DFT results

Compound & Symmetry & Theory & Remark & Result \\
\hline
Li2MgC3 & P-4n2 & r²SCAN & or more & maximum eigenvalue of the hole effective-mass tensor 50 m₀ \\
Sr$_4$Nd$_4$Ga$_3$AlO$_{16}$ & No. 1 & r²SCAN & or more & maximum eigenvalue of the hole effective-mass tensor 50 m₀ \\
SrGa12O19 & P63/mmc & a calculation of effective masses (r²SCAN on HSE06's structure, without spin-orbit coupling) & or more & maximum eigenvalue of the hole effective-mass tensor 50 m₀ \\
Zn2GeO4 & P4122 & r²SCAN+rVV10 & or more & maximum eigenvalue of the hole effective-mass tensor 50 m₀ \\
MgBe$_3$S$_4$ & No. 156 & a calculation of effective masses (r²SCAN on HSE06's structure, without spin-orbit coupling) & or more & maximum eigenvalue of the hole effective-mass tensor 50 m₀ \\
NdAlO3 & Imma & r²SCAN & - & maximum eigenvalue of the hole effective-mass tensor 2.15 m₀; energy separation between the highest and second-highest valence bands at the VBM k-point 0.86 eV; minimum VB1–VB2 splitting over states near the VBM 0.01 eV; abs(E$_v$↑ − E$_v$↓) 0.00 eV \\
Be$_4$ZrN$_4$ & No. 125 & r²SCAN & - & maximum eigenvalue of the hole effective-mass tensor 6.36 m₀; energy separation between the highest and second-highest valence bands at the VBM k-point 0.70 eV; minimum VB1–VB2 splitting over states near the VBM 0.30 eV; abs(E$_v$↑ − E$_v$↓) 0.00 eV \\
GdCu18In9Ga8O36 & P-3m1 & r²SCAN & - & maximum eigenvalue of the hole effective-mass tensor 10.1 m₀; energy separation between the highest and second-highest valence bands at the VBM k-point 0.00 eV; minimum VB1–VB2 splitting over states near the VBM 0.00 eV; abs(E$_v$↑ − E$_v$↓) 0.01 eV \\